Calculated properties

According to HSE03, AgSnGaF6 (space group P312) (-3% biaxial strain in the (11-20) plane) has a calculated band-gap energy of 3.90 eV.

According to DFT (r2SCAN), ferroelectric lithium metaniobate (space group R3c) has a calculated band-gap energy of 4.00 eV. When LiNbO3 (R3c) is measured, the band gap is 4.0 eV (approximate value).

According to DFT (PBEsol), AlGaPSb (space group Pmc2$_1$) has a calculated band-gap energy of 0.23 eV.

According to hybrid DFT (HSE06), GaPd$_5$Se (space group P4/mmm) has a calculated band-gap energy of 0.00 eV.